Computed values

With r2SCAN+rVV10, we obtain for ordered BiI$_{0.5}$Cl$_{0.5}$ in C2/m a density of 6.83 g/cm^3, a signed distance to the hull of all other phases (positive above) of 18 meV atom⁻¹ and a cohesion energy of 2.52 eV per atom.
With r2SCAN+rVV10, we obtain for Co$_3$NiO$_3$F$_2$ in P3m1 a density of 5.92 g/cm^3, a signed distance to the hull of all other phases (positive above) of 108 meV atom⁻¹ and a cohesion energy of 4.83 eV per atom.
Calculations on BeAlB2 in R3m with r2SCAN yield a density of 2.60 g/cm^3, a cohesion energy of 4.87 eV per atom and a DOS at E$_F$ of 0.20 per eV per atom.
With r2SCAN, we obtain for LuPtIn in P-62m (no spin) a density of 12.93 g/cm^3, a cohesion energy of 5.22 eV per atom and a DOS at E$_F$ of 0.67 per eV per atom.
Calculations on Ru$_2$SiSe$_4$ in Fd-3m with r2SCAN yield a density of 6.45 g/cm^3, a signed distance to the hull of all other phases (positive above) of 325 meV atom⁻¹, a cohesion energy of 4.13 eV per atom and a DOS at E$_F$ of 0.18 per eV per atom.
With r2SCAN+U, we obtain for Li2CrCl2F2 in Fdd2 a density of 2.62 g/cm^3.
With r2SCAN+rVV10, we obtain for AcCl$_3$ in P6$_3$/m a density of 4.84 g/cm^3 and a cohesion energy of 4.91 eV per atom. Experiment gives it a density of 4.81 g/cm³.
With PBE, we obtain for Li$_2$CuO$_4$ in C2/m a density of 3.45 g/cm^3, a signed distance to the hull of all other phases (positive above) of 36 meV atom⁻¹, a cohesion energy of 3.77 eV per atom and a DOS at E$_F$ of 0.20 per eV per atom.
Calculations on HgAuCs in I-42m with r2SCAN yield a density of 8.37 g/cm^3, a signed distance to the hull of all other phases (positive above) of 92 meV atom⁻¹, a cohesion energy of 1.76 eV per atom and a DOS at E$_F$ of 0.30 per eV per atom.
With PBE, we obtain for BiCsF$_6$ in R-3 a density of 4.43 g/cm^3, a signed distance to the hull of all other phases (positive above) of -225 meV atom⁻¹ and a cohesion energy of 3.51 eV per atom.
Calculations on SrLaZn2Sn2 in P-3m1 with r2SCAN yield a density of 6.01 g/cm^3, a signed distance to the hull of all other phases (positive above) of 13 meV atom⁻¹, a cohesion energy of 3.21 eV per atom and a DOS at E$_F$ of 0.40 per eV per atom.
With r2SCAN, we obtain for Mo$_2$H in P-3m1 a density of 9.55 g/cm^3, a signed distance to the hull of all other phases (positive above) of 216 meV atom⁻¹, a cohesion energy of 4.32 eV per atom and a DOS at E$_F$ of 0.85 per eV per atom.